Calculated properties

* Pd7AgSe2 [I4/mmm], neutral Pd vacancy (11-fold site), 30-atom cell: DFT-r2SCAN density of states within about 0.4 eV of the Fermi level 0.629 states/eV per atom
* tetragonal Sc3Co2Zn [P4/mmm]: DFT-r2SCAN formation energy -0.32 eV/atom